Computed values

CaMg8Zn15S24 in P1
functional: r²SCAN
volume per atom: 21.0 Å3/atom

NaPr(CO3)2 in Pmc21
functional: the study of doping limits (r²SCAN, against HSE06's band edges)
CBM energy minus n-type Fermi-level pinning energy: 2.39 eV
p-type doping limit above the VBM: 1.06 eV

RaTaO2N in P4/mmm
functional: r²SCAN+rVV10
bulk modulus: 203 GPa

Na4OBr2 in I4/mmm
functional: a fit to the RPA's screening (on r²SCAN's bands)
range-separation parameter of the model dielectric function: 1.17 Å⁻¹

AgMgInSe3 in Cm
functional: the study of doping limits (r²SCAN+rVV10, against HSE06's band edges)
CBM energy minus n-type Fermi-level pinning energy: 0.02 eV
p-type doping limit above the VBM: 0.27 eV

Zn2Sn2As3P in C2, (100) surface plane
functional: r²SCAN
remark: may be polar
specific surface energy: 0.95 J m-2

calcite-type GaBO3, neutral vacancy on the O sublattice, O-rich
functional: HSE
formation energy E_f: 6.21 eV

Sr2BeP2 in Cmc21
functional: r²SCAN
lowest antisite pair formation energy: 2.28 eV

Tb5NiPb3 in P63/mcm, (10-10) surface, no spin
functional: r²SCAN
specific surface energy: 1.00 J m-2

MgInAlO4 in Cmcm, (112) surface plane
functional: r²SCAN
IP: 6.11 eV

GaTaO4 in Pnc2, (110) surface plane
functional: r²SCAN
E_vac − E_CBM (semilocal DFT): 4.23 eV
ionization potential (semilocal DFT): 8.18 eV

Mn5Co6Ge in Immm
functional: r²SCAN, from the Fermi surface
⟨ħω_p⟩: 2.70 eV

SrBiFeTiO6 in P21
functional: r²SCAN+U
calculated electronic band gap: 2.52 eV

RbCuIn6 in P4/mmm
functional: r²SCAN
net magnetic moment μ: 0.00 μB per atom

Sc5Rh2Al4 in Pbam, (010) surface plane
functional: r²SCAN
specific surface energy: 1.61 J m-2

Ca3V2O7 in Cmc21
functional: r²SCAN
heat of formation: -3.05 eV per atom